r²SCAN run on a-Ga-Zn-O (cation ratio Ga:Zn = 2:1), Zn atom (bonded to 4 O; 3.15 Å from the defect) at an O vacancy (charge 0; the missing O was bonded to 2 Ga and 1 Zn; nearest metals Ga at 1.5 Å, Ga at 1.6 Å, Zn at 2.4 Å, Zn at 3.1 Å and Ga at 3.2 Å) (remark: not checked against measurements; a learned potential made the glass; with the core hole its sign may differ) finished: initial-state zinc 1s core-electron binding energy minus its mean value in the film without defects = 0.10 eV, initial-state Zn 1s core-level shift (CLS) from the same atom's binding energy in the pristine structure = -0.03 eV
r²SCAN run on amorphous phase of In-Ga-Zn-O with 2:1:3 cation stoichiometry, Zn atom (bonded to 4 O; 4.00 Å from the defect) at an O vacancy (charge 0; the missing O was bonded to 1 In and 2 Zn; nearest metals Zn at 1.2 Å, In at 1.8 Å, Zn at 2.5 Å, Zn at 3.3 Å and Zn at 3.3 Å) (remark: not checked against measurements; a learned potential made the glass; with the core hole its sign may differ) finished: initial-state zinc 1s core-electron binding energy minus its mean value in the film without defects = -0.37 eV, initial-state Zn 1s core-level shift (CLS) from the same atom's binding energy in the pristine structure = 0.06 eV
r²SCAN run on amorphous In-Ga-Zn oxide (In:Ga:Zn = 1:4:1), Zn atom (bonded to 4 O; to 5 O without the defect; 3.76 Å from the defect) at interstitial H (charge -1; as a hydroxyl; nearest metals In at 2.4 Å, Ga at 2.5 Å, Ga at 2.7 Å, In at 2.8 Å and In at 2.8 Å) (remark: not checked against measurements; a learned potential made the glass; metals trap two of the electrons, and in HSE06 such forms are almost never as stable as charge +1; includes a lasting rearrangement of the glass; without the cell's charged background, about 0.2 eV higher per unit of positive charge; with the core hole its sign may differ) finished: initial-state zinc 1s core-electron binding energy minus its mean value in the film without defects = -0.18 eV, initial-state Zn 1s core-level shift (CLS) from the same atom's binding energy in the pristine structure = -0.20 eV
r²SCAN run on amorphous In-Ga-Zn oxide (In:Ga:Zn = 1:1:4), Zn atom (bonded to 4 O; 3.21 Å from the defect) at interstitial H (charge -1; as a hydroxyl; nearest metals Zn at 2.3 Å, Zn at 2.5 Å, Zn at 2.5 Å, Zn at 2.6 Å and Zn at 2.9 Å) (remark: not checked against measurements; a learned potential made the glass; metals trap two of the electrons, and in HSE06 such forms are almost never as stable as charge +1; includes a lasting rearrangement of the glass; without the cell's charged background, about 0.2 eV higher per unit of positive charge; with the core hole its sign may differ) finished: initial-state zinc 1s core-electron binding energy minus its mean value in the film without defects = 0.15 eV, initial-state Zn 1s core-level shift (CLS) from the same atom's binding energy in the pristine structure = -0.13 eV
r²SCAN run on a-In-Zn-O (cation ratio In:Zn = 1:1), Zn atom (bonded to 4 O; 3.67 Å from the defect) at an O vacancy holding one H (charge -1; as H on metal; the missing O was bonded to 1 In and 2 Zn; nearest metals Zn at 1.8 Å, In at 2.4 Å, Zn at 2.4 Å, In at 3.4 Å and Zn at 3.7 Å) (remark: not checked against measurements; a learned potential made the glass; it may ionize in a larger cell; metals trap two of the electrons, and in HSE06 such forms are almost never as stable as charge +1; without the cell's charged background, about 0.2 eV higher per unit of positive charge; with the core hole its sign may differ) finished: initial-state zinc 1s core-electron binding energy minus its mean value in the film without defects = -0.14 eV, initial-state Zn 1s core-level shift (CLS) from the same atom's binding energy in the pristine structure = -0.31 eV
r²SCAN run on a-Ga-Zn-O (cation ratio Ga:Zn = 1:2), Zn atom (bonded to 4 O; 3.58 Å from the defect) at an O vacancy holding one H (charge -1; as H on metal; the missing O was bonded to 1 Ga and 2 Zn; nearest metals Zn at 1.3 Å, Zn at 2.0 Å, Ga at 2.7 Å, Ga at 3.2 Å and Ga at 3.4 Å) (remark: not checked against measurements; a learned potential made the glass; metals trap two of the electrons, and in HSE06 such forms are almost never as stable as charge +1; without the cell's charged background, about 0.2 eV higher per unit of positive charge; with the core hole its sign may differ) finished: initial-state zinc 1s core-electron binding energy minus its mean value in the film without defects = -0.01 eV, initial-state Zn 1s core-level shift (CLS) from the same atom's binding energy in the pristine structure = -0.10 eV
r²SCAN run on a-In-Zn-O (cation ratio In:Zn = 1:5), Zn atom (bonded to 4 O; 2.68 Å from the defect) at interstitial H (charge +1; as a hydroxyl; nearest metals Zn at 2.2 Å, Zn at 2.4 Å, Zn at 2.6 Å, Zn at 2.7 Å and In at 2.8 Å) (remark: not checked against measurements; a learned potential made the glass; without the cell's charged background, about 0.2 eV higher per unit of positive charge; with the core hole its sign may differ) finished: initial-state zinc 1s core-electron binding energy minus its mean value in the film without defects = 0.03 eV, initial-state Zn 1s core-level shift (CLS) from the same atom's binding energy in the pristine structure = -0.02 eV
r²SCAN run on amorphous In-Ga-Zn oxide (In:Ga:Zn = 1:3:6), Zn atom (bonded to 4 O; 3.98 Å from the defect) at interstitial H (charge +1; as a hydroxyl; nearest metals Ga at 2.4 Å, Ga at 2.5 Å, Zn at 2.6 Å, Zn at 2.7 Å and Ga at 2.9 Å) (remark: not checked against measurements; a learned potential made the glass; without the cell's charged background, about 0.2 eV higher per unit of positive charge; with the core hole its sign may differ) finished: initial-state zinc 1s core-electron binding energy minus its mean value in the film without defects = 0.05 eV, initial-state Zn 1s core-level shift (CLS) from the same atom's binding energy in the pristine structure = 0.16 eV
r²SCAN run on a-Ga-Zn-O (cation ratio Ga:Zn = 1:5), Zn atom (bonded to 4 O; 3.69 Å from the defect) at interstitial H (charge -1; as a hydroxyl; nearest metals Ga at 2.4 Å, Zn at 2.4 Å, Zn at 2.8 Å, Zn at 3.0 Å and Zn at 3.1 Å) (remark: not checked against measurements; a learned potential made the glass; metals trap two of the electrons, and in HSE06 such forms are almost never as stable as charge +1; includes a lasting rearrangement of the glass; without the cell's charged background, about 0.2 eV higher per unit of positive charge; with the core hole its sign may differ) finished: initial-state zinc 1s core-electron binding energy minus its mean value in the film without defects = -0.15 eV, initial-state Zn 1s core-level shift (CLS) from the same atom's binding energy in the pristine structure = -0.04 eV
r²SCAN run on amorphous In-Ga-Zn oxide (In:Ga:Zn = 5:1:6), Zn atom (bonded to 3 O; to 4 O without the defect; 2.69 Å from the defect) at an O vacancy (charge 0; the missing O was bonded to 2 In and 2 Zn; nearest metals In at 1.7 Å, Zn at 1.7 Å, In at 2.4 Å, Zn at 2.7 Å and Zn at 3.1 Å) (remark: not checked against measurements; a learned potential made the glass; with the core hole its sign may differ) finished: initial-state zinc 1s core-electron binding energy minus its mean value in the film without defects = 0.57 eV, initial-state Zn 1s core-level shift (CLS) from the same atom's binding energy in the pristine structure = 0.55 eV
r²SCAN run on a-Ga-Zn-O (cation ratio Ga:Zn = 1:1), Zn atom (neighbours O at 1.91, 1.94 and 2.03 Å; H at 1.64 Å; nearest metal Zn at 2.99 Å; 1.64 Å from the defect) at an O vacancy with one H 4.0 Å away (charge -1; as H on metal; the missing O was bonded to 2 Ga and 2 Zn; the metals nearest to the vacant site are Ga at 1.3 Å, Zn at 1.8 Å, Zn at 2.1 Å, Zn at 3.2 Å and Zn at 3.4 Å) (remark: not checked against measurements; a learned potential made the glass; metals trap two of the electrons; without the cell's charged background, about 0.2 eV higher per unit of positive charge; with the core hole its sign may differ) finished: initial-state zinc 1s core-electron binding energy minus its mean value in the film without defects = -0.10 eV, initial-state Zn 1s core-level shift (CLS) from the same atom's binding energy in the pristine structure = 0.45 eV
r²SCAN run on amorphous phase of In-Ga-Zn-O with 1:2:1 cation stoichiometry, Zn atom (bonded to 4 O; 3.19 Å from the defect) at interstitial H (charge -1; as H on metal; nearest metals Ga at 1.6 Å, Ga at 2.7 Å, Ga at 2.9 Å, Zn at 3.2 Å and Zn at 3.4 Å) (remark: not checked against measurements; a learned potential made the glass; usually not the lowest form at this charge; without the cell's charged background, about 0.2 eV higher per unit of positive charge; with the core hole its sign may differ) finished: initial-state zinc 1s core-electron binding energy minus its mean value in the film without defects = -0.05 eV, initial-state Zn 1s core-level shift (CLS) from the same atom's binding energy in the pristine structure = 0.03 eV
r²SCAN run on amorphous In-Zn oxide (In:Zn = 1:2), Zn atom (neighbours O at 1.95, 1.97, 2.01 and 2.03 Å; nearest metal Zn at 3.06 Å), defect-free, quenched sample 6 (remark: not checked against measurements; a learned potential made the glass) finished: initial-state zinc 1s core-electron binding energy minus its mean value in the film without defects = 0.03 eV
r²SCAN run on amorphous phase of In-Ga-Zn-O with 3:1:2 cation stoichiometry, Zn atom (neighbours O at 1.90, 1.90 and 1.94 Å; H at 1.84 Å; nearest metal Ga at 2.92 Å; 1.84 Å from the defect) at an O vacancy holding two H (charge +2; as one H on metal and a hydroxyl; the missing O was bonded to 1 In and 2 Zn; nearest metals Zn at 1.9 Å, Zn at 2.0 Å, In at 2.1 Å, In at 3.3 Å and Ga at 3.4 Å) (remark: not checked against measurements; a learned potential made the glass; without the cell's charged background, about 0.2 eV higher per unit of positive charge; with the core hole its sign may differ) finished: initial-state zinc 1s core-electron binding energy minus its mean value in the film without defects = 0.77 eV, initial-state Zn 1s core-level shift (CLS) from the same atom's binding energy in the pristine structure = 1.16 eV